Simulation summary

With PBEsol on HSE06 geometries, we obtain for the In_Hf defect in o-HfO2 (Pca21, #29) (charge 0, spin 1/2, about C1 symmetry, nucleus: Hf with 7 O at 2.09 to 2.24 Å, 3.54 Å from the atom with the most spin) (remark: a lower, rearranged state exists; the electron may be partly the host's own) a Voronoi spin population of the atom of -0.004 electrons.